PBEsol predicts that CaTiO3 perovskite, 2 Ca replaced by K and 2 Ti replaced by Nb, 8 formula units (single SQS, fully relaxed, space group Cc, pseudocubic a ≤ b ≤ c) (remark: not checked against measurements; the perovskite cell's tilts and polarity may come from its cation order) has a maximum deviation of the cell angles from 90° of 0.1 deg.